DFT (PBEsol) gives trigonal HgZnSTe (P3m1) (under biaxial strain of +0.75% in the (0001) plane) an E(ε) − E(0) of 0.784 meV per atom and an average in-plane stress (σ_xx + σ_yy)/2 (tensile > 0) of 0.751 GPa. SevenNet-l3i5 (machine-learned potential) gives tetragonal MnFeCo₃Ni₃ (P4̄m2) (under biaxial strain of -3% in the (001) plane) an E(ε) − E(0) of 14.47 meV per atom and an average in-plane stress (σ_xx + σ_yy)/2 (tensile > 0) of -7.399 GPa.